Calculations on a Zn atom (bonded to 5 O; 3.50 Å from the defect) at an O vacancy holding two H (charge +2; as one H on metal and a hydroxyl; the missing O was bonded to 1 In, 1 Ga and 1 Zn; nearest metals Ga at 2.1 Å, Zn at 2.2 Å, In at 2.7 Å, Ga at 2.8 Å and Zn at 3.1 Å) in a-In–Ga–Zn–O with cation ratio In:Ga:Zn = 1:4:1 with r2SCAN (remark: such values missed their lab check; a learned potential made the glass; the sign means little, as η is near 1) yield an electric quadrupole interaction constant C_Q(⁶⁷Zn) of -12.1 MHz and an EFG asymmetry parameter η of 0.94.

With transition-state theory with Eckart tunneling on ωB97M-V//ωB97X-D3(BJ), we obtain for IrCl₃ + Si₂H₆ → Ir(SiH₃)₂Cl₃ (gas phase, oxidative addition) (remark: this method missed its lab check on rates; in ωB97M-V at 300 °C it's limited by collisions, so only an upper bound; needs a change of spin, so may be far slower; overstated, as the saddle lies below the reactants; may be far slower at low pressure; strong spin-orbit coupling is left out) a log_10 P_r (reaction probability per collision, triplet path, HPL, 100 °C) of 0.0, a log_10 P_r (reaction probability per collision, triplet path, HPL, 200 °C) of 0.0, a log_10 P_r (reaction probability per collision, triplet path, HPL, 300 °C) of 0.0 and a log_10 P_r (reaction probability per collision, triplet path, HPL, 400 °C) of 0.0.

With r2SCAN+rVV10 on r2SCAN geometries, we obtain for an extra Y atom in amorphous sp²-bonded BN (charge +1, mean over cells) (remark: not checked against measurements; the glass is a bond-switching model; may be too low, as a lower state was found; a lower path may be missing; the glass settles at the lowest site, which raises the barrier) a migration barrier over 10 Å from the lowest-energy site of 3.76 eV.

With r2SCAN + Landauer transport, we obtain for Co substituting for Al at the Σ5 (310)[001] symmetric tilt grain boundary in θ-CuAl2 (areal solute density 2.2 atoms/nm²) (remark: this method missed its lab check on pure metals' clean boundaries; may include another fault beside the boundary; may not be converged) a ΔRA relative to the clean boundary of 0.223 fΩ m², a resistance-area product of 0.725 fΩ m², an average probability of electron reflection of 40.1 % and a conductance per area from the Landauer formula of 0.5533 ×10¹⁵ S/m².

Calculations on V_Ga close to the coherent Al₀.₂₅Ga₀.₇₅N/GaN(0001) heterointerface, Al₀.₂₅Ga₀.₇₅N strained to GaN (in GaN, 3.6 Å from interface 1 (GaN (0001), Ga face, against Al₀.₂₅Ga₀.₇₅N), 4 N neighbours) with r2SCAN (remark: one site in one model; one charge is only metastable; the defect moves or rebonds away from this site; includes a wider rearrangement of the stack; the same calculation in HSE06 missed its lab check) yield an E_t − E_v (+4/+3), GaN of -0.42 eV.

Calculations on the etch step (*Ge)GeBr3 + HBr(g) → *GeH + GeBr4(g) (HBr breaking the last Ge-Ge back bond; once the site has reacted with 2 Br2) on Ge(100)-(2×1):Br with one Br per dimer atom (simulation box with 1.28 nm² in-plane area) with HSE06-D3(BJ)//r2SCAN+rVV10 (remark: r2SCAN+rVV10 missed its lab check on barriers; a barrierless path may exist; a higher saddle may lie on the way; includes the strain of a crowded layer; may include the relief of strain in an etched pit; other bonds change too; the saddle covers only a later part of the step; the saddle covers only part of the step) yield a transition-state energy relative to the adsorbed products of 2.19 eV.

With PBEsol, we obtain for wurtzite Al₀.₆₇Sc₀.₃₃N with substitutional Si (2.08% of cations) and substitutional C (2.08% of anions) (stress-free, Al₃₁Sc₁₆SiCN₄₇ SQS supercell, one configuration) (remark: the same calculation in HSE06 missed its lab check) a computed VBM–CBM gap (counting any defect levels) of 2.46 eV.

Calculations on the reaction H2O* → OH* + H* on Ir(111) precovered with 1.9 (MeCp) per nm² (1.61 nm² cell) with rev-vdW-DF2 (remark: not checked against measurements) yield a reaction energy with each species adsorbed separately of 0.10 eV.

With r2SCAN ΔSCF on r2SCAN+rVV10 geometries, we obtain for a Cl atom (in Cl4W; bonded to W, and to Si of the surface) of reacted WCl5 (split into Cl4W (on Ni and Si) and Cl (on Si)) on bare NiSi(010), in the setting Pnma, whose b is the shortest axis (coverage 0.89 per nm²) (remark: not checked against measurements; the thin slab distorts; the surface is metastable, as it has a lower form; other products may be lower) a Cl 2p3/2 binding energy shift relative to Cl bonded to H in gas-phase HCl (work function of the adsorbate-free surface added) of -3.56 eV, a Cl 2p3/2 BE shift, initial-state part (adsorbate-free surface WF added, reference: Cl bonded to H in gas-phase HCl) of 0.43 eV and a Cl 2p3/2 BE shift due to final-state effects, referenced to Cl bound to H in HCl vapor (WF of the adsorbate-free surface added to the BE) of -3.99 eV.

With r2SCAN, we obtain for interstitial As in wurtzite GaN in P63mc (charge +3) a d(As–N) to the closest N atom of 1.79 angstrom, a spring constant for stretching between arsenic and the closest nitrogen atom of 19.9 eV/Å², an As–N distance to the 2nd nearest N atom of 2.03 angstrom, an As–N stretching force constant for the 2nd nearest N atom of 3.3 eV/Å², a distance between As and its 3rd closest N neighbor of 2.18 angstrom and a k_stretch(As–N) for the 3rd nearest N of 0.4 eV/Å².

With r2SCAN, we obtain for an O atom (bonded to 2 In and 2 Ga; 3.67 Å from the defect) at interstitial H (charge -1; as H on metal; nearest metals In at 1.8 Å, In at 2.1 Å, In at 2.3 Å, In at 2.8 Å and In at 3.5 Å) in amorphous InGaO_x (In/Ga = 3/1) (remark: such values missed their lab check; a learned potential made the glass; usually not the lowest form at this charge) a NQCC C_Q for ¹⁷O of 2.92 MHz and an EFG asymmetry parameter η of 0.69.

With PBEsol on HSE06 geometries, we obtain for Ta on Zr's site next to interstitial H in monoclinic ZrO2 in P21/c (charge +1, spin 1/2, about C1 symmetry) (remark: this charge is never the stable one) a spin population summed over all H atoms of 0.02 electrons, a spin population summed over all O atoms of 0.28 electrons, a spin population summed over all Ta atoms of 0.51 electrons and a spin population summed over all Zr atoms of 0.20 electrons.

Calculations on polar orthorhombic (Pca21) HfO2 with La on 12.5% of the cation sites and Mo on 6.25% of the cation sites (stress-free, one quasi-random Hf26La4Mo2O64 cell, single domain, axis 1 the long one and 3 along the polarization as counted from fluorite) with PBEsol (remark: not checked against measurements; uncertain, as one strain is very soft) yield a piezoelectric charge constant d33 of -3.1 pm/V, a piezoelectric charge constant d31 of -7.0 pm/V, a piezoelectric charge constant d32 of -0.2 pm/V, a piezoelectric charge constant d15 of -3.8 pm/V and a piezoelectric charge constant d24 of 9.1 pm/V.

With PBEsol ΔSCF on r2SCAN+rVV10 geometries, we obtain for an O atom (in C5H7O2; bonded to C; accepting 3 H bonds from O) of reacted acetylacetone (enol) (split into C5H7O2 (on Hf) and H (on O)) on hydroxylated monoclinic HfO2(-111), with 2.3 terminal OH, 2.3 bridging OH and 2.3 H2O per nm² (coverage 0.76 per nm²) (remark: its lab check passed, but had no case like this; other products may be lower) an O 1s binding energy (referenced to the vacuum level of the adsorbate-free surface, calibrated to one measured line) of 536.31 eV and an O 1s chemical shift referenced to the substrate's own O 1s line of 1.43 eV.

Calculations on the reaction O-WCl4* + H2O2 → O-WCl3(OOH)* + HCl (co-reactant's ligand exchange; following O-H* + WCl5 → O-WCl4* + HCl; the grafted W is bonded to one O and one OH of the surface) on α-cristobalite SiO₂(101) with single silanols (one OH per surface Si) at 4.9 per nm² (slab model with a 1.63 nm² lateral cell) with r2SCAN+rVV10 yield a change in zero-point energy on adsorption, before reaction of 0.06 eV and a ZPE contribution to the overall reaction energy, with reactants and products both at infinite separation of -0.15 eV.

With r2SCAN, we obtain for boron replacing silicon paired with an oxygen vacancy defect in hafnon (hafnium(IV) silicate) (charge state +1) a Bader effective charge of an individual O atom at a distance of 3.3 Å from the defect center of -1.49 e, a Bader effective charge of an individual Hf atom at a distance of 3.4 Å from the defect center of 2.73 e, a Bader effective charge of an individual Hf atom at a distance of 3.8 Å from the defect center of 2.73 e, an O Bader charge (mean of 4 atoms, 3.9 Å from defect centre) of -1.48 e, a Bader effective charge of an individual O atom at a distance of 4.0 Å from the defect center of -1.48 e and a Bader effective charge of an individual Si atom at a distance of 4.9 Å from the defect center of 3.18 e.